{"formula": "tungsten nitride (W3N2)", "sg": "No. 166", "xc": "r2SCAN meta-GGA", "modulus of elasticity in shear [GPa]": 179, "modulus of elasticity in tension [GPa]": 465}
{"formula": "FeCo2Si6", "sg": "P-3m1", "xc": "r2SCAN meta-GGA", "formation energy [eV per atom]": -0.29}
{"formula": "magnesium manganese gold antimonide (Mg2MnAu3Sb3)", "sg": "No. 44", "case": "double counting: fixed, bands: r2scan, kelvin: 600", "xc": "r2SCAN+DMFT at 600 K with no U on the anions and a fixed double counting, paramagnetic, with an assumed rate for phonons", "DMFT-calculated dc resistivity in the PM phase at 600 K [μΩ·cm]": 330}
{"formula": "BaBe8As2P4", "sg": "Immm", "case": "temperature: 300", "xc": "Boltzmann equation in the hybrid HSE06", "average κ_L at room temperature (HSE06, BTE) [W m-1 K-1]": 7.87, "HSE06 Boltzmann-transport lattice thermal conductivity κ_l along the poorest-conducting direction at room temperature [W m-1 K-1]": 2.21, "lattice thermal conductivity anisotropy ratio κ_max/κ_min at room temperature (BTE, HSE06)": 4.92, "HSE06-BTE average phonon linewidth normalized by frequency at room temperature [%]": 1.55, "coherence (tunnelling) conductivity normalised to total κ_L at room temperature (HSE06 + BTE) [%]": 3.53}
{"formula": "TiMoH2S2", "sg": "Pmc21", "xc": "r2SCAN+rVV10", "magnetization M [μB per atom]": 0.00}
{"formula": "bismuth chromium oxide (BiCrO3)", "sg": "No. 15", "case": "gap: HSE06, wavelength: 193, thickness: 500", "xc": "an independent-particle absorption spectrum (r2SCAN+U, shifted to HSE06's gap)", "calculated optical absorption edge minus bandgap [eV]": 0.59, "index of refraction at 193 nm": 3.03, "birefringence (λ = 193 nm)": 0.246}
{"formula": "Sr2Ru2O7", "sg": "Cmc21", "xc": "r2SCAN meta-GGA", "modulus of elasticity in shear [GPa]": 55, "modulus of elasticity in tension [GPa]": 141}
{"formula": "SrCu4Sn2 intermetallic", "sg": "No. 140", "case": "(100) slab", "xc": "r2SCAN meta-GGA", "specific surface energy [J m⁻²]": 0.90}
{"formula": "PbSb4Te4", "sg": "No. 164", "xc": "r2SCAN meta-GGA", "calculated E_g [eV]": 0.00}
{"formula": "ScNbIr2Bi2", "sg": "P-4m2", "case": "temperature: 300, grain: 50", "xc": "Boltzmann equation in PET-MAD, on a structure that the potential relaxed and DFT didn't", "κ_l,avg (grain size 50 nm, 300 K, MLIP-BTE) [W m-1 K-1]": 3.04}
{"formula": "As2O2S", "sg": "No. 1", "xc": "Meep, on r2SCAN+rVV10 with the gap of HSE06", "extinction ratio of the wire grid at 193 nm [dB]": 40.6, "optical transmission through the wire-grid polarizer (WGP) at 193 nm [%]": 26}
{"formula": "titanium tantalum oxide (TiTaO4)", "sg": "No. 35", "case": "(010) slab", "xc": "r2SCAN meta-GGA", "vacuum work function [eV]": 4.18}
{"formula": "Tl2Ag2TeS", "sg": "P21/m", "case": "(010) surface", "xc": "r2SCAN+rVV10", "specific surface energy [J m⁻²]": 0.44}
{"formula": "CoBO3", "sg": "No. 167", "case": "temperature: 300", "xc": "HSE06 hybrid DFT", "κ_L along c at room temperature (HSE06, phonon BTE) [W m-1 K-1]": 66.18}
{"formula": "Rb4Hf2(O2)F10", "sg": "No. 71", "xc": "r2SCAN+rVV10", "magnetization M [μB per atom]": 0.00}
{"formula": "BiPo2Te2", "sg": "No. 166", "xc": "rev-vdW-DF2", "calculated E_g [eV]": 0.00}
{"formula": "tantalum vanadium oxide (Ta2VO6)", "sg": "No. 136", "case": "double counting: following, bands: r2scan, kelvin: 600, wavelength: 633", "xc": "r2SCAN+DMFT at 600 K with no U on the anions, paramagnetic, at long wavelengths", "DMFT refractive index n in the long-wavelength limit": 2.29}
{"formula": "Hf2Zr2CN3", "sg": "No. 166", "xc": "r2SCAN meta-GGA", "bulk modulus K [GPa]": 263}
{"formula": "K2SnSi3O9·H2O", "sg": "No. 19", "xc": "r2SCAN meta-GGA", "valence-band DOS effective mass [mₑ]": 10.94, "hole effective mass in the lightest direction [mₑ]": 4.48}
{"formula": "TiTaB2", "sg": "I41md", "xc": "r2SCAN meta-GGA", "bulk modulus K [GPa]": 260}
{"formula": "rubidium copper arsenide (Rb5CuAs2)", "sg": "No. 194", "xc": "r2SCAN+rVV10", "remark": "without LO-TO splitting", "ω_max(Γ) [1/cm]": 279}
{"formula": "scandium nitride (Sc8N7)", "sg": "No. 225", "xc": "DFT (PBEsol)", "bulk modulus K [GPa]": 191}
{"formula": "bismuth beryllium oxide (Bi2BeO4)", "sg": "No. 70", "xc": "B3LYP, of the electrons alone, at long wavelengths", "birefringence δ": 0.099, "index of refraction": 2.345}
{"formula": "HfTaPt4 intermetallic", "sg": "No. 38", "xc": "r2SCAN meta-GGA", "bulk modulus K [GPa]": 233}